Relaxed structures from a DFT study of the gas-phase protolysis Ir(Me-amd)(CO)2 + CH3OH → Ir(CH3O)(CO)2 + HMe-amd; HMe-amd: N,N'-dimethylacetamidine, Me-amd: N,N'-dimethylacetamidinate

They can include metastable forms and fragments. Learned potentials proposed many of the starting structures.

The products' complex (7 C, 13 H, 1 Ir, 2 N and 3 O atoms, singlet), relaxed in ωB97X-D3(BJ):
26
pbc="F F F"
Ir -0.971 0.31 -1.606
C -1.908 -1.597 0.602
H -2.056 -1.647 1.691
H -1.797 -2.625 0.214
H -2.822 -1.172 0.168
N -0.775 -0.75 0.231
C 0.314 -0.814 0.957
C 0.472 -1.834 2.058
H 1.526 -1.98 2.321
H 0.049 -2.802 1.763
H -0.058 -1.492 2.962
N 1.314 0.045 0.736
C 2.564 0.101 1.465
H 3.143 0.946 1.071
H 2.42 0.267 2.546
H 3.169 -0.81 1.325
C -1.723 -1.183 -2.389
O -2.172 -2.122 -2.881
C -1.169 1.229 -3.199
O -1.296 1.795 -4.189
C 0.15 3.089 -1.22
H -0.801 3.577 -1.51
H 0.649 3.751 -0.488
H 0.792 3.044 -2.122
O -0.061 1.826 -0.646
H 1.045 0.848 0.14

The reactants' complex (7 C, 13 H, 1 Ir, 2 N and 3 O atoms, singlet), relaxed in ωB97X-D3(BJ):
26
pbc="F F F"
Ir -1.064 1.096 -1.075
C -2.381 -1.013 1.048
H -2.589 -1.052 2.13
H -1.891 -1.958 0.753
H -3.348 -0.953 0.529
N -1.59 0.147 0.699
C -0.414 0.431 1.257
C 0.184 -0.291 2.421
H 0.877 0.353 2.977
H 0.744 -1.155 2.028
H -0.594 -0.661 3.103
N 0.186 1.394 0.561
C 1.57 1.767 0.749
H 1.798 2.627 0.104
H 1.772 2.072 1.789
H 2.265 0.948 0.487
C -2.396 0.542 -2.249
O -3.229 0.169 -2.944
C -0.2 2.037 -2.427
O 0.378 2.608 -3.236
C 1.977 -1.613 -1.569
H 1.733 -1.952 -2.592
H 2.417 -0.6 -1.634
H 2.735 -2.293 -1.153
O 0.85 -1.65 -0.711
H 0.208 -0.999 -1.045
